First-principles data

| compound | symmetry | system | measured | functional | remark | result |
|---|---|---|---|---|---|---|
| Sc2FeAu | P4/mmm | neutral Sc-on-Fe antisite, 32-atom cell | - | r²SCAN | - | density of states within about 0.4 eV of the Fermi energy 0.568 states/eV per atom |
| Ba4ZnCd3O4S4 | Cm, no. 8 | - | - | SevenNet-0+D3(BJ) (machine-learned potential) | - | polycrystalline shear wave velocity 1.936 km s⁻¹; elastic Debye temperature θD 226.1 K |
| (100) HfAuAg surface | P4/nmm, no. 129 | thickness t = 6.9 Å | - | HISS+SOC | - | density of states within about 0.2 eV of the Fermi energy 0.472 states/eV per atom |
| Sr3Cu2O5 | Immm, no. 71 | - | - | MACE-MPA-0 (machine-learned potential) | - | Hill shear modulus 57.18 GPa; Hill Young's modulus EH 144.6 GPa; Hill-averaged Poisson ratio 0.265; longitudinal sound velocity vl (polycrystalline) 5.741 km s⁻¹; polycrystalline shear wave velocity 3.248 km s⁻¹; elastic Debye temperature θD 442.1 K |
| Ni3ZnC | Pm-3m, no. 221 | Mg-for-Zn substitution (Mg_{Zn}), 1 out of 8 | - | r²SCAN+SOC | - | density of states within about 0.4 eV of the Fermi energy 0.604 states/eV per atom |
| SnAu | Pm-3m | - | SnAu (B8_1, P63/mmc): band gap 0 eV (a metal, no gap) | HSE | - | computed electronic band gap 0.00 eV |
| Cs2HfF4Cl2 | C2/m, no. 12 | - | - | evGW0@r²SCAN | - | computed widest band gap in the vicinity of the Fermi level 9.189 eV; computed HOMO-LUMO gap 9.189 eV |
| VSi2 | I4/mmm, no. 139 | - | - | PBEsol+DMFT | - | long-time d-shell moment in the paramagnet (maximum over sites) 0.167 μ_B; instantaneous d-shell moment (maximum over sites) 1.831 μ_B |
| Co3Al2Si | P4/mmm, no. 123 | Ga-for-Al substitution (Ga_{Al}), 1 out of 8 | - | r²SCAN | - | substitutional energy 0.75 eV |
| Sb6STe8 | Cm, no. 8 | neutral Te vacancy defect (Vac_{Te}) (site 1 of 5), 30-atom simulation cell | - | rVV10 | - | computed widest band gap in the vicinity of the Fermi level 0.303 eV; computed HOMO-LUMO gap 0.303 eV |
| Zr3Ir2PdAl3 | - | (10-10) film, about 12 Å thick (on the ordered crystal's own axes), with Ti for the outermost Zr | - | LDA | - | workfunction 4.00 eV |
| (11-20) CsICl6 surface | R-3m, no. 166 | thickness t = 5.0 Å | - | GGA-PBEsol | - | ionisation energy 7.28 eV |
| pyrite-type GeN2 | - | - | - | evGW0@r²SCAN | - | computed widest band gap in the vicinity of the Fermi level 4.059 eV; computed HOMO-LUMO gap 4.059 eV |
| (010) Sc2Te3 surface | Immm, no. 71 | thickness t = 11.5 Å | - | vdW-DF-cx | - | E_vac − E_CBM 4.42 eV |
| (010) PtNiCu6 surface | C2/m, no. 12 | thickness t = 7.3 Å | - | GGA-PBEsol | - | workfunction 4.93 eV |
| NbIn | I4/mmm, no. 139 | neutral Nb vacancy defect (Vac_{Nb}), in the niobium-rich limit, using a cell of 24 atoms | - | r²SCAN+SOC | doubtful: it includes the strain energy of another functional's geometry | formation enthalpy 1.67 eV |
| Si5C | Cmc2_1, no. 36 | neutral C vacancy defect (Vac_{C}), in the carbon-rich limit, using a cell of 60 atoms | - | r²SCAN | - | formation enthalpy 0.48 eV |
| AlSBr | C2/m, no. 12 | neutral S-on-Br antisite (S_{Br}), 36-atom simulation cell | - | r²SCAN+D3(BJ) | - | mean outward displacement of first-shell atoms from the defect site -0.034 angstrom; largest atomic shift in the host crystal 1.241 angstrom |
| Pb2Bi2S3Po2 | P-3m1, no. 164 | P-for-Po substitution (P_{Po}), 1 out of 8 | - | optB86b-vdW | doubtful: it includes the strain energy of another functional's geometry | substitutional energy 1.10 eV |
| (110) Ni3AuZn2 surface | P4/mmm, no. 123 | thickness t = 7.9 Å | - | GGA-PBEsol | - | specific surface energy 1.70 J m-2 |
| (010) Pu surface | Fddd, no. 70 | thickness t = 9.7 Å | - | HSE | - | density of states within about 0.2 eV of the Fermi energy 1.182 states/eV per atom |
| Pt2PdF9 | P321, no. 150 | neutral Pt vacancy defect (Vac_{Pt}), 36-atom cell, μi = μi(pure element) | - | GGA-PBEsol | doubtful: a missing or small moment may come from starting with too little spin, or none | formation enthalpy 1.19 eV |
| Sc4AsSe3 | I4/mmm, no. 139 | Sb-for-As substitution (Sb_{As}), 1 out of 4 | - | r²SCAN | - | substitutional energy 1.37 eV |
| (100) SrPtAl2Si surface | I4mm, no. 107 | thickness t = 12.6 Å | - | SCAN+rVV10 | doubtful: it includes the strain energy of another functional's geometry | specific surface energy 1.38 J m-2 |